clean Pt(111), surface Pt atom (bonded to 9 Pt, and to Si of the adsorbate; 0.1 Å above the adsorbate-free surface's top heavy atom; one of 2 alike) beside reacted SiH2I2 (split into SiH (on Pt), H (on Pt) and 2 × I (on Pt)), at a coverage of 0.94/nm² by RPBE ΔSCF on r2SCAN+rVV10 geometries (remark: its lab check passed, but had no case like this; other products may be lower) → Pt 4f7/2 binding energy (referenced to the Fermi level, calibrated to one measured line) 71.32 eV, ΔBE(Pt 4f7/2) vs. the substrate peak 0.26 eV